We ran ωB97M-V//ωB97X-D3(BJ) on the gas-phase dissociative ionization e⁻ + Ti(vinyl)Cl3 → TiCl3⁺ + C2H3 + 2 e⁻ (remark: not checked against measurements) and found that its thermochemical threshold energy at 0 K is 11.57 eV.
We ran rev-vdW-DF2 on MoN(PF<sub>3</sub>)<sub>3</sub> adsorbed on the Mo/N-terminated (001) surface of β-Mo<sub>2</sub>N (remark: the program warned about an electronic state) and found that its net Bader charge on the adsorbate is -1.66 e, its work function change on adsorption (one adsorbate per 1.62 nm²) is 0.74 eV and its highest harmonic wavenumber of the adsorbate is 851 cm-1.
When Cl atom loss from gaseous CoF<sub>2</sub>Cl to form CoF<sub>2</sub> is calculated with r2SCAN-D4//ωB97X-D3(BJ) (remark: not checked against measurements), the bond dissociation energy at 0 K is 2.72 eV.
We ran r2SCAN+rVV10//rev-vdW-DF2 on Al(C2H5)2(MeCp) adsorbed on Al/Sc-terminated Al3Sc(111) (remark: the same calculation in rev-vdW-DF2 missed its lab check) and found that its adsorption energy (negative if bound) is -1.65 eV and its formation energy (against Al(s), CH4(g) and H2(g)) is 8.59 eV.
When an O atom (bonded to 2 In and 2 Zn at 2.00 to 2.21 Å) in In-Ga-Zn oxide (amorphous, 5:1:3 metal atomic ratio) (quenched, defect-free, sample ID 4) is calculated with r2SCAN with semicore states (remark: such values missed their lab check; a learned potential made the glass), the quadrupole coupling C_Q of ¹⁷O is -3.13 MHz.
We ran GGA-PBEsol on BN in F-43m (under (111)[1-10] shear, all other stress components relaxed) and found that its true shear stress (at 21% shear strain) is 61.2 GPa, its true shear stress (at 24.5% shear strain) is 67.4 GPa, its true shear stress (at 28% shear strain) is 72.3 GPa and its true shear stress (at 31.5% shear strain) is 74.6 GPa.
When the pre-reactive complex in the gas-phase reaction of MoCl<sub>5</sub> with SiH(NH<sub>2</sub>)<sub>3</sub> to give MoHCl<sub>4</sub> and SiCl(NH<sub>2</sub>)<sub>3</sub> (doublet; second reactant: a molecular model of a hydride on nitride; surface modeled: silicon nitride) is calculated with ωB97X-D3(BJ), the Si-Cl distance (bond that the reaction forms) is 3.23 Å and the Si-Cl Mayer bond order (bond that the reaction forms) is 0.06.
When a near-interface Ge dangling-bond defect backed by one Ge and two Si at SiO<sub>2</sub> on relaxed Si<sub>0.75</sub>Ge<sub>0.25</sub>(001) (1.4 Å deep in Si<sub>0.75</sub>Ge<sub>0.25</sub>, measured from interface 1) is calculated with TASK (remark: one site in one model; one charge is only metastable; the same calculation in HSE06 failed its lab check on Si and SiC), the transition level above valence band of Si0.75Ge0.25 (+1/0) is -0.13 eV.
We ran LAK on r2SCAN geometries on a Ga atom (bonded to 4 O; to 5 O without the defect; 3.64 Å from the defect) at interstitial H (charge -1; as a hydroxyl; nearest metals Ga at 2.4 Å, Ga at 2.7 Å, In at 2.7 Å, Ga at 2.8 Å and Ga at 3.1 Å) in amorphous In-Ga-Zn oxide (In:Ga:Zn = 2:1:1) (remark: such values missed their lab check; a learned potential made the glass; the structure isn't a minimum in HSE06; it may ionize in a larger cell; metals trap two of the electrons, and in HSE06 such forms are almost never as stable as charge +1) and found that its quadrupole coupling C_Q of ⁷¹Ga is 20.0 MHz.
When the gas-phase dissociative ionization e⁻ + AlH(OtBu) → Al(OtBu) + H⁺ + 2 e⁻ is calculated with ωB97M-V//ωB97X-D3(BJ) (remark: not checked against measurements), the thermochemical threshold energy at 0 K is 14.73 eV.
When gaseous Ru(PF3)3 is calculated with PBE0-D3(BJ) (remark: a ground state's spin is unsure), the energy of the triplet relative to the singlet is 3.0 kJ/mol.
When the appearance of F⁺ from gaseous TiF<sub>3</sub>(NH<sub>2</sub>) under electron impact (co-products: TiF<sub>2</sub>(NH<sub>2</sub>) + 2 e⁻) is calculated with B2GP-PLYP-D3(BJ)//ωB97X-D3(BJ) (remark: not checked against measurements), the thermochemical threshold energy at 0 K is 23.16 eV.
When a Ga atom (neighbours O at 1.80, 1.83, 1.87 and 1.93 Å; nearest metal Ga at 3.05 Å; 2.4 Å from the defect) at interstitial H (charge +1; as a hydroxyl; nearest metals Ga at 2.4 Å, Zn at 2.6 Å, In at 2.7 Å, Ga at 2.8 Å and In at 2.9 Å) in In-Ga-Zn oxide (amorphous, 2:2:1 metal atomic ratio) is calculated with r²SCAN (remark: such values missed their lab check; a learned potential made the glass; the sign means little, as η is near 1), the quadrupole coupling C_Q of ⁷¹Ga is 20.0 MHz and the field-gradient asymmetry η is 0.93.
When an O atom (bonded to 4 In at 2.07 to 2.28 Å) in amorphous In-Ga oxide (In:Ga = 2:1) (defect-free, quenched sample 2) is calculated with r2SCAN with semicore states (remark: such values missed their lab check; a learned potential made the glass), the quadrupole coupling C_Q of ¹⁷O is -1.77 MHz.
When gaseous BH2(PH3) (name: dihydrido(phosphine)boron) is calculated with binary-encounter-Bethe (BEB) theory on Hartree-Fock orbitals with an ωB97M-V threshold (remark: not checked against measurements), the peak total electron-impact ionization cross section is 7.78 Å² and the electron energy at the peak of the ionization cross section is 60 eV.
When the reaction O-[C5H15N2Si]* + Hf(NMe2)4 → O-Hf(NMe2)3* + [C5H15N2Si]NMe2 (Hf(NMe2)4 = tetrakis(dimethylamido)hafnium) at a full inhibitor layer of tris(dimethylamino)(methyl)silane (bound by SiMe(NMe2)3 + H* → SiC5H15N2* + C2H7N; 1.4 per nm²), less one molecule per cell, on OH-terminated amorphous SiO<sub>2</sub> (4.1 OH nm⁻²) (in-plane cell area 1.45 nm²) is calculated with HSE06-D3(BJ)//r2SCAN+rVV10 (remark: not checked against measurements; one patch of a glass that a learned potential made; the slab has a lower form), the transition-state energy (relative to the separated reactants) is 0.59 eV, the activation barrier (from the adsorbed state) is 1.92 eV, the reaction energy (from the separated reactants to the adsorbed products) is -0.24 eV and the reaction energy (from the separated reactants to the separated products) is -0.22 eV.
We ran CCSD(T)//PBE0-D3(BJ) on the gas-phase reaction ZnMe(hmds) → ZnMe + hmds (hmds: bis(trimethylsilyl)amido) (remark: not checked against measurements) and found that its bond dissociation enthalpy at 298 K is 421.0 kJ/mol.
When the transition state of the gas-phase silylation Cu(iPr-amd) + Si2H6 → Cu(SiH3) + SiH3N(C(CH3)(NCH(CH3)2))(CH(CH3)2) (singlet path; iPr-amd: N,N'-diisopropylacetamidinate) is calculated with ωB97X-D3(BJ), the magnitude of the imaginary frequency is 138 cm-1, the Cu-Si distance (additional bond between the two reactants) is 2.29 Å, the Cu-Si Mayer bond order (additional bond between the two reactants) is 0.59 and the total Hirshfeld charge on the first reactant's atoms is 0.18 e.
We ran HSE06 on Zn-Ti co-doped wurtzite Al<sub>0.67</sub>Sc<sub>0.33</sub>N with 8.33% Zn and 8.33% Ti on the cation sites (zero stress, one Al<sub>24</sub>Sc<sub>16</sub>Ti<sub>4</sub>Zn<sub>4</sub>N<sub>48</sub> special quasirandom structure (SQS), single-domain) (remark: not checked against measurements; functionals disagree widely) and found that its piezoelectric constant e33 is 2.99 C/m².
We ran G₀W₀@r2SCAN + r2SCAN relaxation energies on Ba on C's site in 4H-SiC in P63mc (on the 2b site with 4 Si neighbours at a mean 1.88 Å) (remark: an unsure finite-size correction; a charge may not be stable; the host's gap may be too narrow; not converged with the cell's size; not checked against measurements) and found that its transition level above valence band (+5/+4) is 0.41 eV and its transition level above valence band (+4/+3) is 0.65 eV.
When O in place of one Si atom in the top plane of the Ru/Si-terminated CsCl-type RuSi(110) surface (O relaxes off the site) is calculated with r2SCAN+rVV10 on rescaled rev-vdW-DF2 geometries (remark: the same calculation in rev-vdW-DF2 missed its lab check on pure metals; metastable, as the impurity lies lower away from the site), the substitution energy (O taken from gaseous H2O minus H2, Si returned to solid Si) is 2.12 eV and the segregation energy (from the like site 4.2 Å deep, negative if this site is favored) is -1.43 eV.
We ran HSE06 on r2SCAN geometries on a Ga atom (with a share of the trapped electrons; neighbours O at 1.90, 1.92 and 1.93 Å; nearest metal Ga at 2.57 Å; 1.55 Å from the defect) at an O vacancy (charge 0; the missing O was bonded to 2 Ga and 1 Zn; nearest metals Ga at 1.5 Å, Ga at 1.8 Å, Zn at 2.7 Å, Ga at 3.4 Å and Zn at 3.5 Å) in In-Ga-Zn oxide (amorphous, 1:3:2 metal atomic ratio) (remark: such values missed their lab check; a learned potential made the glass) and found that its quadrupole coupling C_Q of ⁷¹Ga is -15.9 MHz and its field-gradient asymmetry η is 0.47.
We ran r2SCAN+rVV10//rev-vdW-DF2 on OSiO adsorbed on the Al/Rh-terminated RhAl(110) surface (remark: the same calculation in rev-vdW-DF2 missed its lab check) and found that its formation energy (against H2O(g), SiH4(g) and H2(g)) is -2.44 eV.
When the aqueous cleavage of the Ge-Si bond of Ge(SiH3)(OH)2-SiH3 (a cluster model of SiGe) by F⁻ (3 further explicit waters, etchant at 1 mol/L, an alternative to the lowest path found, direct path with no adduct) is calculated with ωB97M-V/C-PCM//B3LYP-D4 (remark: this method missed its lab check; ωB97M-V's barriers for Ge and SiGe are far above those from measured etch rates), the Gibbs energy barrier at 25 °C (largest rise from the reactants or any minimum reached first) is 113.2 kJ/mol.
When (cyclopentadienyl)tris(dimethylamido)hafnium adsorbed on a full inhibitor layer of iodoethane (bound by EtI → C2H5* + I*; 2.7 per nm²), less one molecule per cell, on bare (111) face of copper (in-plane cell area 1.48 nm²) is calculated with optB88-vdW//r2SCAN+rVV10 (remark: not checked against measurements), the molecular adsorption energy (negative if bound) is -1.24 eV.
When the reaction CH3CH* → CH3* + CH* on Al-terminated γ-TiAl(110) is calculated with rev-vdW-DF2 (remark: not checked against measurements), the reaction energy (each species adsorbed separately) is 0.01 eV.
We ran r2SCAN+rVV10 on SiF<sub>4</sub> adsorbed on Ru(0001) precovered with 1 ML H in fcc hollows (intact molecule, surface coverage 0.99 nm^-2) and found that its shortest nonbonded distance from adsorbate F to surface Ru is 3.57 Å and its largest change in Si-F bond length on adsorption is 0.002 Å.
When gaseous LuCl (name: lutetium monochloride) is calculated with r2SCAN-D4//ωB97X-D3(BJ) (remark: not checked against measurements; includes a large, rough spin-orbit shift; more diffuse functions might bind the anion more), the adiabatic electron affinity is 0.56 eV and the anion vertical detachment energy is 0.59 eV.
We ran transition-state theory on optB88-vdW//r2SCAN+rVV10 (no better than guessing on published processes) on the initial uptake of MoOF4 after the inhibitor acetic acid (100 Pa; a full layer wherever it stays) on bare W(110) versus amorphous Si3N4 with 4.3 NH2 and 4.3 NH per nm² (precursor at 10 Pa) (remark: r2SCAN+rVV10 missed its lab check on sticking probabilities; first steps on ideal surfaces, not a film's selectivity; one patch of a glass that a learned potential made; the limits are for a further step that takes 1 s or no time; the slab has a lower form; this approach missed its lab check on selectivity; uptake on Si3N4 is rough; uptake on W(110) is rough) and found that its lower limit of log10 of the uptake rate on W(110) over that on Si3N4 (250 °C) is -10.8 and its upper limit of log10 of the uptake rate on W(110) over that on Si3N4 (250 °C) is 4.3.
We ran HISS on a substitutional fluorine impurity (F_O) in amorphous In-Ga-Zn-O of composition In:Ga:Zn = 3:1:1 (O site originally coordinated by Ga (1.83 Å) and two In (2.07, 2.20 Å), E<sub>F</sub> at the CBM, referenced to ½F<sub>2</sub> and ½O<sub>2</sub>) (remark: a learned potential made the glass; not checked against measurements; one site in one model) and found that its formation energy (charge +1) is -0.78 eV.
When the 12 O atoms (those within 4 Å of the defect) at an O vacancy holding one H (charge +1; as H on metal; the missing O was bonded to 4 In; nearest metals In at 2.0 Å, In at 2.1 Å, In at 2.4 Å, In at 2.4 Å and In at 3.7 Å) in amorphous In2O3 is calculated with r²SCAN (remark: not checked against measurements; a learned potential made the glass; without the cell's charged background, about 0.2 eV higher per unit of positive charge), the mean initial-state O 1s binding-energy shift (relative to the same atoms without the defect) is 0.19 eV.
When an isolated pair of neutral O and Si atoms (lowest electronic state found, positive if the Si end is positive) is calculated with scalar-relativistic r2SCAN, the dipole moment (0.1 Å apart) is 3.92 D, the dipole moment (0.125 Å apart) is -1.04 D, the dipole moment (0.15 Å apart) is -1.77 D, the dipole moment (0.2 Å apart) is -2.14 D, the dipole moment (0.25 Å apart) is -2.38 D and the dipole moment (0.3 Å apart) is -3.03 D.